formula & symmetry & system & theory & remark & result & lab value \\
\hline
GaIn$_{3}$Se$_{3}$S & P3m1 & P replacing Se (PSe) (site 2 of 3), -1.5% biaxial strain in the (0001) plane (indexed on the ordered cell), 1 in 12 & PBE+D3(BJ) & - & unit-cell parameter a 3.867 Å; cell length c 16.37 Å; ⟨d⟩ from the doped site to its 3 NNs 2.353 Å; change in average atomic volume -1.835 % & - \\
Sn2CGe & P-4m2 & - & PBE & - & unit-cell parameter a 3.965 Å; cell length c 5.746 Å & - \\
ReMoS$_{2}$Te$_{2}$ & Imm2 & - & SCAN & - & density of states within about 0.4 eV of the Fermi energy 0.372 states/eV per atom & - \\
rhombohedral Sb2Se3 & R-3m & sheet, 2 layers & LDA & doubtful: it includes the strain energy of another functional's geometry & cleavage energy E$_{cl}$ 0.30 J m⁻² & - \\
wurtzite ZnSe & P63mc & neutral Zn-on-Se antisite, 36-atom cell, Zn-rich & PBE & - & formation energy 2.84 eV & - \\
ScGeBiTe$_{4}$ & R3m & - & r2SCAN & - & computed minimum direct energy gap 0.838 eV & - \\
beta-Sn$_{3}$N$_{4}$ & P6$_{3}$/m & - & PBE & - & compression modulus 105 GPa & Sn3N4 (γ, spinel, Fd-3m): bulk modulus = 149 GPa (equation of state) \\
Hf$_{3}$S$_{4}$Se$_{2}$ & P-3m1 & Sb replacing Se (SbSe), 1 out of 8 & PBE+D3(BJ) & doubtful: the moment doesn't fit the electron count, so bands are partly filled on this k-mesh & computed HOMO-LUMO energy gap ΔE$_{HL}$ 0.000 eV & - \\
Cu$_{2}$AuAgLa$_{4}$Se$_{8}$ & P2 & - & PBEsol & - & formation energy from the elements -1.30 eV atom⁻¹ & - \\
PdK$_{2}$F$_{4}$ & I4/mmm & (001) surface plane, t$_{film}$ = 12.8 Å & revPBE & - & work function 3.11 eV & - \\
NbTaVC$_{3}$ & P3m1 & Mo replacing vanadium ($\mathrm{Mo_{V}}$), 1 out of 4 & r2SCAN & - & density of states within about 0.4 eV of the Fermi energy 0.379 states/eV per atom & - \\
PtCu2 & I4/mmm & (001) surface, 14.7 Å film & PBEsol & - & nearest-neighbor distance averaged over all atoms 2.529 Å; vertical distance between the film's topmost and bottommost nuclei 13.32 Å; minimum atomic pair distance r$_{min}$ 2.470 Å & - \\